Computed values

Formula	Symmetry	Method	Remark	Result
ferroelectric LiTaO$_3$	R3c, rhombohedral	r²SCAN+rVV10	-	magnetic moment 0.00 μB/atom
tetragonal scheelite BiVO$_4$	-	DD-r²SCANH with spin-orbit coupling	-	excess of the least direct gap over the band gap by DD-r2SCANH 0.09 eV
CaZnSn	F$\bar{4}$3m, cubic	HSE06	-	formation energy -0.34 eV/atom
CaAl2ThO6	Pmc21	r²SCAN	-	theoretical least direct gap 5.11 eV
BaI$_4$	P2$_1$/c, monoclinic	r²SCAN+rVV10	-	magnetic moment 0.00 μB/atom
MgIn$_2$S$_4$	Imma, orthorhombic	HSE06	-	theoretical least direct gap 2.04 eV
D022 ZrAl$_3$	I4/mmm, tetragonal	r²SCAN	-	phonon-limited resistivity at 300 K along the best direction in r2SCAN 10.96 μΩ cm; ratio of the highest to the lowest resistivity by direction in r2SCAN 1.08; phonon-limited resistivity at 77 K by Ziman's formula in r2SCAN 1.09 μΩ cm; rise of the phonon-limited resistivity with temperature at 300 K in r2SCAN 0.40 % per K; Drude lifetime of the electrons at 300 K in r2SCAN 19.3 fs; plasma energy in r2SCAN 4.75 eV
MnSiP	Aea2, orthorhombic	r²SCAN	-	volume 12.1 Å³/atom
LaSeCl	Pnma, orthorhombic	r²SCAN+rVV10	-	density 5.16 g/cm³; energy above competing phases 90 meV/atom; cohesive energy 5.27 eV/atom
La$_4$Ge$_3$S$_{12}$	R3c, rhombohedral	HSE06	-	theoretical band gap 3.00 eV
cubic BaNbO$_3$	-	phonons alone in PBEsol, at 300 K	-	mean free path of electrons at 300 K 18.5 nm
Ti(N$_3$)Cl$_3$	Cm, monoclinic	r²SCAN+rVV10	without LO-TO splitting	highest zone-center phonon 2208 cm-1